Calculated properties

* wurtzite BeO in P63mc, interstitial Ru: HSE06 (remark: a lower state may be missing; less sure for a partly filled d or f shell; the host's gap may be too narrow; this method missed its lab check) ε(0/−) − Ev 6.34 eV, Ec − ε(0/−) 3.22 eV, ε(−/2−) − Ev 7.00 eV, Ec − ε(−/2−) 2.56 eV, ε(2−/4−) − Ev 8.43 eV, Ec − ε(2−/4−) 1.14 eV
* CuAu-I ordered In0.5Ga0.5As, hydrogen interstitial complexed with an indium vacancy defect (H_i–Vac_In), atomically ordered alloy, global-minimum geometry for each charge state q: HSE06 (remark: not checked against measurements) ε(−/2−) − Ev 0.44 eV, pressure derivative of the (-1/-2) level position above the valence-band maximum 2 meV/GPa, pressure derivative of the (-1/-2) level depth below the conduction-band minimum 101 meV/GPa
* sapphire (Al2O3), beryllium-on-aluminum substitution (Be_Al): HSE06 (remark: a charge may not be stable; the carriers may be the host's own; the host's gap may be too narrow; not checked against measurements) ε(+/0) − Ev 0.81 eV, Ec − ε(+/0) 7.30 eV
* HfO4Si in I4_1/amd, silicon vacancy defect (Vac_Si), total magnetization (μB): 1 for q = -3, 0 for q = -4, metastable minimum for q = -3: HISS (remark: one charge is never the lowest (negative U); an unsure charge correction; this method missed its lab check) ε(3−/4−) − Ev 3.07 eV, Ec − ε(3−/4−) 5.14 eV
* 2H-Se2W, tin-on-tungsten substitution (Sn_W): HSE06 ε(0/−) − Ev 0.57 eV, Ec − ε(0/−) 0.95 eV, ε(−/2−) − Ev 1.12 eV, Ec − ε(−/2−) 0.40 eV
* low quartz (O2Si), carbon interstitial (C_i), spin-polarized, total moment 0 μB at charge state 0 and 1 μB at charge state -1: r2SCAN (remark: this method missed its lab check) ε(0/−) − Ev 4.73 eV, Ec − ε(0/−) 1.88 eV
* ordered In0.125Al0.875N in Cm, lead-on-indium substitution (Pb_In), alloy with an ordered atomic arrangement: G0W0 from r2SCAN + r2SCAN relaxation energies (remark: spin-orbit coupling matters here, and is left out; the host's gap may be too narrow; not converged with the cell's size; not checked against measurements) ε(+/0) − Ev 3.71 eV, ε(0/−) − Ev 3.93 eV
* amorphous La2O3 with one added Ru atom, averaged over cells with only the lowest-energy site of each counted: HSE06 on r2SCAN geometries (remark: not checked against measurements; a learned potential made the glass; charge or spin leaves the guest in some cells; this method may prefer other sites) ε(0/−) − Ev 3.90 eV